DFT results

Q: What does M11-L give for a neutral Ge monovacancy (next to 3 Ni and 6 Ti) in trigonal TiNiGe in P31m (calculated in a cell of 27 atoms)?
A: The electronic density of states near the Fermi level (within about 0.4 eV) is 0.775 states/eV per atom.

Task: estimate the HSE06 result for the (100) facet of tetragonal Cs2GeI4 in I4/mmm (slab thickness = 8.7 Å).
Answer: ionisation energy 5.11 eV

Q: What does HSE06 give for the (110) facet of monoclinic Sn2Zr3Se8 in C2/m (slab thickness = 13.3 Å)?
A: The calculated electronic band gap is 1.29 eV.

Task: estimate the r²SCAN result for the (001) facet of orthorhombic BaIrP in Cmce (slab thickness = 15.4 Å).
Answer: mean nearest-neighbour distance 2.583 Å, z_max − z_min of the slab's atomic positions 14.05 Å and shortest interatomic distance d_min 2.159 Å